DFT results

Q: What does GGA-PBEsol give for Ca3Ag3AsSb2 (P-62m)?
A: The cell volume per atom is 22.9 Å^3/atom.

Task: estimate the r2SCAN+D4 result for Sr5AgO6 (C2/m).
Answer: cell volume per atom 16.4 Å^3/atom

Q: What does PET-MAD-S 1.6 (machine-learned potential) give for Zr2TiVC4 (R3m)?
A: The cell volume per atom is 11.3 Å^3/atom.

Q: What does SevenNet-0 (machine-learned potential) give for ordered Sn0.5Ge0.5Se0.25Te0.75 (P-1)?
A: The cell volume per atom is 28.7 Å^3/atom.